compound  system  method  remark  initial-state O 1s core-level binding energy shift relative to the O average in the defect-free film [eV]  initial-state chemical shift of the O 1s XPS binding energy from the same atom's defect-free value [eV]
glassy InGaZnO4  O atom (bonded to 1 In, 1 Ga and 1 Zn; 3.30 Å from the defect) at an O vacancy holding one H (charge +1; as H on metal; the missing O was bonded to 2 In and 1 Ga; nearest metals Ga at 1.8 Å, In at 2.2 Å, In at 3.0 Å, Ga at 3.7 Å and Ga at 3.7 Å)  r2SCAN  not checked against measurements; a learned potential made the glass; without the cell's charged background, about 0.2 eV higher per unit of positive charge; with the core hole its sign may differ  -0.53  0.01